First-principles data

compound & symmetry & theory & result \\
\hline
BrSb2Se & R-3m & r2SCAN+rVV10 & average Bader volume of Sb 28.9 Å3; average Bader volume of Se 32.6 Å3; average Bader volume of Br 34.5 Å3 \\
IrO6Sr3 & P2_1/c & DFT-r2SCAN & average Bader volume of Sr 16.6 Å3; average Bader volume of Ir 10.5 Å3; average Bader volume of O 14.4 Å3 \\
B4MgSc & P6/mmm & DFT-r2SCAN & average Bader volume of Sc 9.1 Å3; average Bader volume of Mg 5.0 Å3; average Bader volume of B 11.2 Å3 \\
FeHo7I12 & R-3 & r2SCAN+rVV10 & average Bader volume of Ho 18.2 Å3; average Bader volume of Fe 29.3 Å3; average Bader volume of I 46.1 Å3 \\
C14H23NOSi & P-1 & r2SCAN+rVV10 & average Bader volume of N 22.5 Å3; average Bader volume of H 7.0 Å3; average Bader volume of Si 4.1 Å3; average Bader volume of C 9.0 Å3; average Bader volume of O 14.5 Å3 \\
CaGe2RhY & C2/m & DFT-r2SCAN & average Bader volume of Ca 14.6 Å3; average Bader volume of Y 16.1 Å3; average Bader volume of Rh 22.6 Å3; average Bader volume of Ge 26.0 Å3 \\
lanthanum zinc titanate (La2ZnTiO6) & R-3 & DFT-r2SCAN & average Bader volume of La 17.7 Å3; average Bader volume of Zn 8.2 Å3; average Bader volume of Ti 6.6 Å3; average Bader volume of O 12.1 Å3 \\
AgFe3Pd12 & P4/mmm & DFT-r2SCAN & average Bader volume of Fe 10.7 Å3; average Bader volume of Pd 15.6 Å3; average Bader volume of Ag 15.1 Å3 \\